Computed values

Within r2SCAN+rVV10, rhombohedral Cs2LiScCl6 (space group R-3m) is found to have a hole mass (in the ab plane) of 2.7 m_e and a hole mass (along c) of 6.1 m_e.
Within r2SCAN+rVV10, triclinic C16H28N2O4 (space group P-1) is found to have a hole mass (at 11° from c) of 22 m_e and a hole mass (at 19° from the normal to the bc plane) of 44 m_e.
Within r²SCAN, triclinic Na6GaP3 (space group P-1) is found to have a hole mass (at 6° from a) of 1.3 m_e and a hole mass (at 10° from the normal to the ac plane) of 3.0 m_e.
Within r2SCAN+rVV10, orthorhombic KAgZnSe2 (space group Cmme) is found to have a hole mass (along a) of 0.28 m_e, a hole mass (along b) of 1.2 m_e and a hole mass (along c) of 1.2 m_e.
rhombohedral ScCm(BO3)2 (space group R-3) was studied in r²SCAN, where its hole mass (in the ab plane) equals 1.6 m_e and its hole mass (along c) equals 3.4 m_e.
Within r2SCAN+rVV10, C24H22O12P4Rb2 (space group P-1) is found to have a hole mass (at 21° from the normal to the bc plane) of 6.1 m_e and a hole mass (at 17° from [1−10]) of 26 m_e.
Within r2SCAN+rVV10, orthorhombic BaAl2Te4 (space group Cccm) is found to have a hole mass (along b) of 0.69 m_e, a hole mass (along a) of 0.85 m_e and a hole mass (along c) of 1.1 m_e.
orthorhombic Na2AgZrF8 (space group Cmmm) was studied in r²SCAN, where its hole mass (along a) equals 14 m_e.
Within r²SCAN, 2-manganese tetraphosphide (space group P-1) is found to have a hole mass (at 19° from [1−11]) of 0.98 m_e, a hole mass (at 15° from [110]) of 1.8 m_e and a hole mass (at 19° from [1−1−1]) of 2.3 m_e.
Within r2SCAN+rVV10, Na2LiSnBr6 (space group R3) is found to have a hole mass (in the ab plane) of 6.0 m_e.
Within r2SCAN+rVV10, orthorhombic K2Pd3Te4 (space group Fmmm) is found to have a hole mass (along b) of 0.46 m_e, a hole mass (along a) of 0.69 m_e and a hole mass (along c) of 0.90 m_e.
Rb5ErHfMo6O24 (space group R-3c) was studied in r²SCAN, where its hole mass (in the ab plane) equals 33 m_e and its hole mass (along c) equals 5.7 m_e.
tetragonal Ca2AsH (space group P4/nmm) was studied in r²SCAN, where its hole mass (in the ab plane) equals 1.4 m_e and its hole mass (along c) equals 0.26 m_e.
rhombohedral Eu2TeBr2 (space group R-3m) was studied in r2SCAN+rVV10, where its hole mass (in the ab plane) equals 4.5 m_e.
trigonal LiAgPtF6 (space group P-31c) was studied in r²SCAN, where its hole mass (in the ab plane) equals 6.3 m_e and its hole mass (along c) equals 2.9 m_e.
trigonal IrVI6 (space group P-31m) was studied in r2SCAN+U+rVV10, where its hole mass (in the ab plane) equals 2.9 m_e and its hole mass (along c) equals 5.3 m_e.
Within r2SCAN+rVV10, C2H6N2O (space group P212121) is found to have a hole mass (along b) of 8.8 m_e, a hole mass (along c) of 10 m_e and a hole mass (along a) of 49 m_e.
Within r²SCAN, LiO2 (space group Pbca) is found to have a hole mass (along b) of 1.6 m_e and a hole mass (along a) of 2.1 m_e.
C20H14Br4N6O6 (space group P-1) was studied in r2SCAN+rVV10, where its hole mass (at 2° from [10−1]) equals 7.4 m_e and its hole mass (at 7° from [101]) equals 17 m_e.
Within r²SCAN, orthorhombic strontium metagermanate (SrGeO3) (space group P212121) is found to have a hole mass (along a) of 2.9 m_e, a hole mass (along b) of 5.1 m_e and a hole mass (along c) of 9.3 m_e.
Ti2Pt2SnGe (space group Pm) was studied in r²SCAN, where its hole mass (along b) equals 1.0 m_e, its hole mass (at 9° from the normal to the bc plane) equals 1.3 m_e and its hole mass (at 9° from c) equals 1.6 m_e.
Within r²SCAN, rhombohedral ThCdAsN (space group R-3m) is found to have a hole mass (in the ab plane) of 0.47 m_e and a hole mass (along c) of 1.3 m_e.
Within r²SCAN, orthorhombic CsMg2Zn2P3 (space group Pmmm) is found to have a hole mass (along a) of 0.43 m_e, a hole mass (along b) of 2.1 m_e and a hole mass (along c) of 2.3 m_e.
Within r²SCAN, trigonal lithium silicofluoride (Li2SiF6) (space group P321) is found to have a hole mass (in the ab plane) of 20 m_e and a hole mass (along c) of 19 m_e.
monoclinic Rb4Ge(P2S6)2 (space group C2/c) was studied in r2SCAN+rVV10, where its hole mass (along [10−1]) equals 2.4 m_e, its hole mass (at 26° from the normal to the bc plane) equals 6.4 m_e and its hole mass (along b) equals 9.5 m_e.
Within r²SCAN, monoclinic BaYF5 (space group C2/c) is found to have a hole mass (normal to the bc plane) of 3.8 m_e, a hole mass (along c) of 8.4 m_e and a hole mass (along b) of 18 m_e.
Within r²SCAN, monoclinic niobium(IV) oxide (NbO2) (space group P21/c) is found to have a hole mass (at 23° from a) of 1.9 m_e, a hole mass (at 23° from the normal to the ab plane) of 7.2 m_e and a hole mass (along b) of 10 m_e.
monoclinic plutonium(IV) chloride (PuCl4) (space group P2/c) was studied in r2SCAN+rVV10, where its hole mass (at 9° from the normal to the ab plane) equals 2.4 m_e, its hole mass (along b) equals 10 m_e and its hole mass (at 9° from a) equals 14 m_e.
Within r²SCAN, Zr2Ni2GaBi (space group I-42d) is found to have a hole mass (in the ab plane) of 1.1 m_e and a hole mass (along c) of 1.1 m_e.
monoclinic LiSrSbS3 (space group P21/c) was studied in r²SCAN, where its hole mass (at 2° from c) equals 1.1 m_e, its hole mass (along b) equals 1.1 m_e and its hole mass (at 2° from the normal to the bc plane) equals 2.5 m_e.
Na3Sr3BiSb2 (space group P-62m) was studied in r2SCAN+rVV10, where its hole mass (in the ab plane) equals 1.9 m_e and its hole mass (along c) equals 0.21 m_e.
Within r²SCAN, trigonal Cs3NaZn2F8 (space group P-3m1) is found to have a hole mass (in the ab plane) of 18 m_e and a hole mass (along c) of 15 m_e.